Computed values

| Crystal | Space group | Method | Result |
|---|---|---|---|
| Lu3ScTi2Co6 | Cm | DFT-PBEsol | mean bond length at the Sc site for 14-fold coordination 2.885 Å; mean bond length at the Lu site for 14-fold coordination 2.902 Å |
| Zr3ScAg4Ga4 | C2/m | DFT (r2SCAN) | mean bond length at the Sc site for 14-fold coordination 3.065 Å; mean bond length at the Zr site for 14-fold coordination 3.046 Å |
| YScW10 | C2/m | DFT (r2SCAN) | mean bond length at the Sc site for 14-fold coordination 2.983 Å; mean bond length at the Y site for 14-fold coordination 3.003 Å |
| Lu2ScCo3C6 | C2 | DFT (r2SCAN) | mean bond length at the Sc site for 14-fold coordination 2.678 Å; mean bond length at the Lu site for 14-fold coordination 2.685 Å |